Computed values

## clean hexagonal 4H-SiC(11-20), O atom (bonded to H and C) of intact adsorbed acetic acid, coverage 0.93 × 10¹⁴ cm⁻²
PBEsol ΔSCF on r2SCAN+rVV10 geometries results
remark: not checked against measurements; at best metastable, as a reacted form is lower
O 1s binding energy shift relative to O bonded to H and C in gas-phase AcOH: -2.22 eV

## oxygen at a Σ3 (112)[1-10] symmetrical tilt grain boundary in face-centered cubic aluminum, interstitial dopant, areal concentration 2.56×10¹⁸ m⁻²
LAK + Landauer transport results
remark: the same calculation in r2SCAN missed its lab check on pure metals' clean boundaries; may not be converged
additional specific resistance due to the solute: 0.145 fΩ m²
Sharvin-corrected specific resistance: 0.496 fΩ m²
average probability of electron reflection: 40.8 %
ballistic Landauer conductance per unit area: 0.8216 ×10¹⁵ S/m²

## initial intermediate in the rupture of the Si-N bond of Si(OH)3-NHSiH3, a molecular model of silicon nitride, by the HF2⁻ anion in water, 2 further explicit waters, etchant at 1 mol/L, associative path; at this point: adduct
ωB97M-V/SMD//B3LYP-D4 results
Wiberg bond index of the Si–N bond to the leaving group: 0.74
IAO atomic charge at the Si centre: 1.86 e
IAO charge on the leaving N: -1.19 e
Wiberg bond order (WBO) of the new silicon–fluorine bond: 0.44

## amorphous In-Ga-Zn oxide (In:Ga:Zn = 4:1:1), O atom (bonded to 1 In, 1 Ga and 2 Zn; 2.78 Å from the defect) at interstitial H (charge -1; as H on metal; nearest metals Zn at 1.6 Å, In at 1.9 Å, Ga at 2.8 Å, In at 2.9 Å and Ga at 3.0 Å)
LAK on r2SCAN geometries results
remark: such values missed their lab check; a learned potential made the glass; usually not the lowest form at this charge; includes a lasting rearrangement of the glass
¹⁷O quadrupolar coupling constant C_Q: 2.42 MHz

## α-cristobalite SiO2(101) with 4.9 single silanols per nm², reaction O-WCl5* + NH3 → O-WCl4(NH2)* + HCl (co-reactant's ligand exchange; following O-H* + WCl6 → O-WCl5* + HCl; the grafted W is bonded to one O of the surface), 1.63 nm² cell
rev-vdW-DF2//r2SCAN+rVV10 results
remark: r2SCAN+rVV10 missed its lab check on barriers
reaction barrier with respect to the adsorbed initial state: 1.09 eV
transition-state energy relative to the separated reactants: 0.40 eV
activation barrier for the reverse reaction, starting from the adsorbed products: 0.70 eV

## Bi1 Sb1 Te3 in P2/m, point defect Cr_{Sb}, atomically ordered alloy
DD-RSH-CAM results
remark: this charge state isn't settled
distance between Cr and its nearest neighbor Te in the -1 charge state: 2.88 Å
magnitude of the Cr displacement from its lattice site for defect charge -1: 0.17 Å

## ScCp3 adsorbed on Al/Sc-terminated Al3Sc(111) precovered with 15.3 Al per nm², 2.03 nm² cell
r2SCAN+rVV10//rev-vdW-DF2 results
remark: the same calculation in rev-vdW-DF2 missed its lab check on clean surfaces; the surface itself rearranges
E_ads (negative if bound): -0.94 eV
weakening of adsorption relative to the clean surface (positive if weaker): 0.53 eV

## Ga2O3 (amorphous), Ga atom (neighbours O at 1.82, 1.85, 1.85 and 1.91 Å; nearest metal Ga at 2.87 Å; 2.93 Å from the defect) at an O vacancy (charge +2; the missing O was bonded to 2 Ga; nearest metals Ga at 2.5 Å, Ga at 2.9 Å, Ga at 3.2 Å, Ga at 3.4 Å and Ga at 3.6 Å)
r2SCAN ΔSCF results
remark: not checked against measurements; a learned potential made the glass; includes a lasting rearrangement of the glass; without the cell's charged background, about 0.2 eV higher per unit of positive charge
Ga 2p XPS binding energy shift vs. the mean over Ga atoms in the defect-free film: 0.72 eV

## solid Hf(C9H20N3)2Cl2 (C9H20N3 has SMILES CCN=C([N-]C(C)(C)C)N(C)C), ordered model of a disordered molecular solid, space group P21/c, 4 formula units in the primitive cell, assumed isostructural with the zirconium analog
rev-vdW-DF2 results
average Hf–Cl bond length: 2.442 Å
average Hf–N bond length: 2.194 Å
shortest intermolecular H···H distance: 2.09 Å
shortest intermolecular C···C distance: 3.29 Å
closest intermolecular C···H contact: 2.77 Å

## initially bare W(100), after adsorbing 20.0 F per nm², reaction HF(g) → F(surface) + 1/2 H2(g), 0.80 nm² cell
r2SCAN+rVV10 results
remark: this method missed its lab check; a rebuilt layer, which a real surface needn't reach; r2SCAN+rVV10's magnetism here may be an artefact
mean differential reaction energy over the range from zero to this coverage: -1.29 eV

## aqueous cleavage of the In-O bond of In(OH)2(H2O)-OZn(OH)(H2O)2 (a cluster model of an oxide of In, Ga, Zn or Sn, such as IGZO or ITO) by oxalic acid, 3 additional explicit water molecules, 1 M etchant, pathway in which the metal first binds the incoming group
ωB97M-V/C-PCM//B3LYP-D4 results
remark: this method missed its lab check; the change with temperature is unreliable; the metal has fewer neighbors than in many solids, so may react far more easily than its film; the metal may hold too few waters; ωB97M-V's barriers on metals are below measured ones; forms with a further bridge, which can be much lower, were left out
common logarithm of the transition-state theory (TST) rate per bond per second in 1 molar etchant at 80 °C: 5.0

## carbon (C) in Fd-3m, (Be_{C} + Ge_{C}) complex, lowest formation energy configuration for each q
HSE06 results
trap level Et − Ev (0/−1): 3.70 eV
rate of change with pressure of ET − EV for the (0/-1) level: 13 meV/GPa
pressure coefficient of EC − ε(0/-1): -8 meV/GPa

## La-decorated O vacancy (2 adjacent Hf replaced with 2 La) in the vicinity of the a-HfO2-on-a-InGaZnO4 interface, distance from interface 1 into the amorphous HfO2: 5.7 Å
HSE06 results
remark: one site in one model; involves a charge at which the stack's own anions bond to each other; this method missed its lab check
E(+2/0) − EV, with EV of amorphous InGaZnO4: 1.88 eV

## amorphous InGaZnO_x (In/Ga/Zn molar ratio 2/3/1), O atom (bonded to 3 Ga at 1.81 to 1.90 Å), quenched sample no. 6, free of defects
LAK on r2SCAN geometries results
remark: such values missed their lab check; a learned potential made the glass
¹⁷O quadrupolar coupling constant C_Q: 5.61 MHz

## a-InGaZnO4 (6.9 OH/nm²), band of the Ga-O stretch of O bonded to Ga and Mo (mixed with the Mo-O stretch of O bonded to Ga and Mo; one mode per cell) at the reacting site before the step O-H* + O-MoO2Cl* → (O)2MoO2* + HCl (earlier: MoO2Cl2 binds at O-H and loses Cl as HCl), cell area 1.2 nm²
r2SCAN+rVV10 results
remark: not checked against measurements; one small patch, and a learned potential made the glass; less sure, as it couples to atoms that were held
IR intensity per cell with the field normal to the surface: 4.9 km/mol

## pristine GaN (10-10) facet, N atom (bonded to 2 C and Ti; one of 2 alike) of intact adsorbed Ti(NMe2)4, coverage 1.01 × 10¹⁴ cm⁻²
r2SCAN+rVV10 results
remark: partly dissociated, with a bond stretched by over 18%
N–C bond length: 1.45 Å
N–Ti bond length: 1.92 Å
vertical distance above the highest heavy atom of the adsorbate-free surface: 3.5 Å

## amorphous Ga-Zn oxide (Ga:Zn = 1:2), Zn atom (bonded to 4 O; 3.54 Å from the defect) at an O vacancy (charge +2; the missing O was bonded to 1 Ga and 3 Zn; nearest metals Ga at 1.8 Å, Zn at 2.2 Å, Zn at 2.3 Å, Zn at 2.3 Å and Zn at 3.1 Å)
HSE06 on r2SCAN geometries results
remark: such values missed their lab check; a learned potential made the glass
electric quadrupole interaction constant C_Q(⁶⁷Zn): -29.1 MHz

## ordered Hf0.5Zr0.5O2 in Pc, (Si_{Hf} + v_{O}) complex, polar orthorhombic phase, Hf and Zr in alternate (001) planes, charge -1, spin 1/2, on the O site with 2 Hf and 1 Zr at a mean 2.11 Å, about C1 symmetry, nucleus: Si with 2 O at 1.72 to 1.73 Å, part of the defect and with the most spin
r2SCAN on HSE06 geometries results
remark: the isotropic part lacks core polarization
isotropic ²⁹Si hyperfine parameter A_iso: -640 MHz
anisotropic HF interaction constant b for ²⁹Si (defined by A∥ = a + 2b): -57.2 MHz

## added Ir atom in a-GeSe2, total cell charge 0, mean over cells of the lowest-energy site
DD-PBE0 on r2SCAN geometries results
remark: not checked against measurements; a learned potential made the glass; the guest binds to a flaw of the glass in some cells
solution energy with a gas-phase Ir atom as reference: -7.30 eV

## reaction Mo(CH2CHCH2)Cp(CO)2* → Mo(CH2CHCH2)(CO)2* + (Cp)* on Mo(110) precovered with 9.1 NH per nm², surface cell area 1.75 nm²
rev-vdW-DF2 results
remark: this method missed its lab check on clean surfaces' barriers; the layer has a lower arrangement that the search missed; the layer rearranges into a higher form than its reference, and a lower one may exist; a lower path may have been missed; DFT didn't follow the whole path
ETS − EIS, with the adsorbed reactant as initial state: 2.87 eV
ETS − E(gas-phase reactant): -0.17 eV

## free-standing (101) slab of polar orthorhombic (Pca21) HfO2 with 8 cation layers, P ∥ c, 1 O²⁻ adion on the positive face and 1 O²⁻ vacancy on the negative face per 36 Å² cell
LDA on r2SCAN+rVV10 geometries results
remark: not checked against measurements; includes the effect of the field from its faces' net charge; the bare film is only metastable
energy of the modified slab minus that of the bare slab, per pair of charges added to the faces: -0.480 eV

## reaction Ni(iPr-amd)2* → Ni(iPr-amd)* + iPr-amd* on Ni/Si-terminated NiSi(111) precovered with 2.6 H per nm², 1.54 nm² cell, iPr-amd: N,N'-diisopropylacetamidinate
harmonic transition-state theory on RPBE//rev-vdW-DF2 results
remark: the layer rearranges into a higher form than its reference, and a lower one may exist; may be too fast, as any rise to the separated fragments isn't counted
log10 of the forward rate coefficient in s⁻¹ at 200 °C: 12.6
log10 of the forward rate coefficient in s⁻¹ at 300 °C: 12.6
log10 of the forward rate coefficient in s⁻¹ at 400 °C: 12.6
log10 of the probability of reaction per impinging gas molecule at 300 °C, provided the layer does not block it: -10.3

## adsorbate-free Pt(111), W atom (in F5W; bonded to 5 F, and to Pt of the surface) of the adsorbed product of the step WF6 → WF5* + F*, coverage 0.94 × 10¹⁴ cm⁻²
r2SCAN ΔSCF on r2SCAN+rVV10 geometries results
remark: not checked against measurements; the program warned about the relaxation's electronic state; the product may have lower forms; less sure for a transition metal in a compound
work-function-corrected W 4f7/2 binding energy shift vs. W with 6 bonded F neighbours in WF6 vapour (Φ of the adsorbate-free surface added): -5.37 eV
W 4f7/2 binding-energy shift excluding final-state relaxation, with the pre-adsorption surface work function added (reference: W bonded to 6 F in gas-phase WF6): -1.33 eV
final-state (FS) term of the W 4f7/2 CLS (ref. W bound to 6 F in WF6 gas, adsorbate-free surface WF added): -4.04 eV

## HBr on InP(100)(2×2) terminated by P dimers carrying one H per dimer, coverage 0.72 per nm², reacted: split into Br (on In) and H (on P), 1 Br-H bond opened
r2SCAN+rVV10 results
remark: not checked against measurements; other products may be lower
reactive adsorption energy from the gas (negative if exothermic): -1.29 eV